According to PBEsol on HSE06 geometries, the (Zn$_{Si}$ + F$_{i}$) complex in diamond cubic silicon (#227) (charge 0, spin 1/2, about Cs symmetry, nucleus: Si with 4 Si at 2.35 to 2.36 Å, 3.68 Å from the atom with the most spin) (remark: the isotropic part lacks core polarization) has an A$_{iso}$(²⁹Si) of -17.1 MHz and a ²⁹Si anisotropic hyperfine parameter b (with A∥ = a + 2b) of -4.78 MHz.